DFT results

Formula  System  Functional  Remark  Share of the named motion in the band [%]
hydroxylated (101) face of α-cristobalite SiO2 with 4.9 OH nm⁻² present as single silanols  band of the bend of CH bonded to two C and Ru (mixed with the C-C stretch of CH bonded to two C and Ru; the highest in wavenumber of 5 such; 2 modes per cell) at the reacting site after the step O-H* + RuCp2 → O-Ru(C5H5)* + CpH, 1.6 nm² supercell  r2SCAN+rVV10  the product may have lower forms  52